Calculated properties

amorphous Ga-Zn oxide (Ga:Zn = 1:2), Zn atom (neighbours O at 2.00, 2.13 and 2.14 Å; H at 1.65 Å; nearest metal Zn at 2.81 Å; 1.65 Å from the defect) at an O vacancy holding one H (charge 0; as H on metal; the missing O was bonded to 1 Ga and 2 Zn; nearest metals Zn at 1.7 Å, Ga at 1.9 Å, Zn at 2.3 Å, Zn at 3.2 Å and Zn at 3.4 Å) by HSE06 on r2SCAN geometries (remark: not checked against measurements; a learned potential made the glass; it may ionize in a larger cell; the isotropic part lacks core polarization; this form is never the stable one in HSE06) => isotropic ⁶⁷Zn hyperfine coupling constant 5.7 MHz, ⁶⁷Zn HFC tensor principal value of least magnitude -1.3 MHz, ⁶⁷Zn hyperfine tensor eigenvalue of second-largest magnitude 4.0 MHz, largest-magnitude ⁶⁷Zn A-tensor principal component 14.4 MHz
amorphous In-Ga-Zn oxide (In:Ga:Zn = 1:1:4), Zn atom (neighbours O at 1.88, 1.92, 1.97 and 2.10 Å; nearest metal Zn at 2.70 Å; 6.42 Å from the defect) at an O vacancy holding one H (charge 0; as H on metal; the missing O was bonded to 1 In and 2 Zn; nearest metals Zn at 1.6 Å, In at 2.1 Å, In at 2.5 Å, Ga at 3.0 Å and Zn at 3.0 Å) by LAK on r2SCAN geometries (remark: not checked against measurements; a learned potential made the glass; the isotropic part lacks core polarization; this form is never the stable one in HSE06) => isotropic ⁶⁷Zn hyperfine coupling constant 5.6 MHz, ⁶⁷Zn HFC tensor principal value of least magnitude 4.8 MHz, ⁶⁷Zn hyperfine tensor eigenvalue of second-largest magnitude 5.1 MHz, largest-magnitude ⁶⁷Zn A-tensor principal component 6.9 MHz
low-density amorphous InGaZnO₄ (5.24 g/cm³), Zn atom (neighbours O at 1.92, 1.92 and 1.96 Å; nearest metal Ga at 2.66 Å; 2.22 Å from the defect) at an O vacancy holding one H (charge 0; as H on metal; the missing O was bonded to 2 In and 2 Zn; nearest metals In at 2.0 Å, Zn at 2.2 Å, Zn at 2.2 Å, In at 2.2 Å and Ga at 2.7 Å) by r2SCAN (remark: not checked against measurements; a learned potential made the glass; it may ionize in a larger cell; the isotropic part lacks core polarization; this form is never the stable one in HSE06) => isotropic ⁶⁷Zn hyperfine coupling constant 157 MHz, ⁶⁷Zn HFC tensor principal value of least magnitude 143 MHz, ⁶⁷Zn hyperfine tensor eigenvalue of second-largest magnitude 155 MHz, largest-magnitude ⁶⁷Zn A-tensor principal component 174 MHz
amorphous oxide with a metal composition of In:Ga:Zn = 4:2:3, Zn atom (neighbours O at 1.88, 1.93 and 2.01 Å; nearest metal In at 2.66 Å; 1.86 Å from the defect) at an O vacancy holding one H (charge 0; as H on metal; the missing O was bonded to 2 In and 1 Zn; nearest metals Zn at 1.9 Å, In at 1.9 Å, In at 2.9 Å, In at 2.9 Å and Ga at 3.2 Å) by HSE06 on r2SCAN geometries (remark: not checked against measurements; a learned potential made the glass; the isotropic part lacks core polarization; this form is never the stable one in HSE06) => isotropic ⁶⁷Zn hyperfine coupling constant 185 MHz, ⁶⁷Zn HFC tensor principal value of least magnitude 172 MHz, ⁶⁷Zn hyperfine tensor eigenvalue of second-largest magnitude 174 MHz, largest-magnitude ⁶⁷Zn A-tensor principal component 210 MHz
amorphous In-Zn mixed oxide with a molar In-to-Zn ratio of 1:1, Zn atom (neighbours O at 1.87, 1.93 and 1.95 Å; nearest metal Zn at 2.69 Å; 4.74 Å from the defect) at an O vacancy holding one H (charge 0; as H on metal; the missing O was bonded to 1 In and 2 Zn; nearest metals Zn at 1.8 Å, Zn at 1.9 Å, In at 2.7 Å, Zn at 3.2 Å and Zn at 3.7 Å) by LAK on r2SCAN geometries (remark: not checked against measurements; a learned potential made the glass; the isotropic part lacks core polarization; this form is never the stable one in HSE06) => isotropic ⁶⁷Zn hyperfine coupling constant -8.5 MHz, ⁶⁷Zn HFC tensor principal value of least magnitude 2.8 MHz, ⁶⁷Zn hyperfine tensor eigenvalue of second-largest magnitude -13.9 MHz, largest-magnitude ⁶⁷Zn A-tensor principal component -14.3 MHz
amorphous Ga-Zn mixed oxide with a molar Ga-to-Zn ratio of 1:5, Zn atom (neighbours O at 1.93, 1.96 and 1.98 Å; H at 1.76 Å; nearest metal Ga at 2.97 Å; 1.76 Å from the defect) at an O vacancy holding one H (charge 0; as H on metal; the missing O was bonded to 2 Ga and 1 Zn; nearest metals Ga at 1.8 Å, Ga at 1.8 Å, Zn at 1.9 Å, Zn at 3.3 Å and Zn at 3.4 Å) by HSE06 on r2SCAN geometries (remark: not checked against measurements; a learned potential made the glass; it may ionize in a larger cell; the isotropic part lacks core polarization; this form is never the stable one in HSE06) => isotropic ⁶⁷Zn hyperfine coupling constant -6.5 MHz, ⁶⁷Zn HFC tensor principal value of least magnitude -3.6 MHz, ⁶⁷Zn hyperfine tensor eigenvalue of second-largest magnitude -6.8 MHz, largest-magnitude ⁶⁷Zn A-tensor principal component -9.1 MHz
amorphous oxide with a metal composition of In:Ga:Zn = 2:3:1, Zn atom (neighbours O at 1.88, 1.91, 2.09 and 2.18 Å; nearest metal Ga at 2.90 Å; 5.64 Å from the defect) at an O vacancy with one H 6.0 Å away (charge 0; as H on metal; the missing O was bonded to 1 In and 2 Ga; the metals nearest to the vacant site are In at 2.0 Å, Zn at 2.2 Å, Ga at 2.5 Å, Ga at 3.0 Å and In at 3.1 Å) by HSE06 on r2SCAN geometries (remark: not checked against measurements; a learned potential made the glass; the isotropic part lacks core polarization; this form is never the stable one in HSE06) => isotropic ⁶⁷Zn hyperfine coupling constant 32.0 MHz, ⁶⁷Zn HFC tensor principal value of least magnitude 22.3 MHz, ⁶⁷Zn hyperfine tensor eigenvalue of second-largest magnitude 30.0 MHz, largest-magnitude ⁶⁷Zn A-tensor principal component 43.8 MHz
amorphous Ga-Zn mixed oxide with a molar Ga-to-Zn ratio of 2:1, Zn atom (neighbours O at 1.97, 1.97, 2.10 and 2.10 Å; nearest metal Ga at 2.84 Å; 3.76 Å from the defect) at an O vacancy holding one H (charge 0; as H on metal; the missing O was bonded to 2 Ga and 1 Zn; nearest metals Zn at 1.7 Å, Ga at 1.8 Å, Ga at 2.2 Å, Zn at 3.8 Å and Zn at 3.8 Å) by HSE06 on r2SCAN geometries (remark: not checked against measurements; a learned potential made the glass; the structure isn't a minimum in HSE06; it may ionize in a larger cell; the isotropic part lacks core polarization; this form is never the stable one in HSE06) => isotropic ⁶⁷Zn hyperfine coupling constant 28.8 MHz, ⁶⁷Zn HFC tensor principal value of least magnitude 27.5 MHz, ⁶⁷Zn hyperfine tensor eigenvalue of second-largest magnitude 28.1 MHz, largest-magnitude ⁶⁷Zn A-tensor principal component 30.9 MHz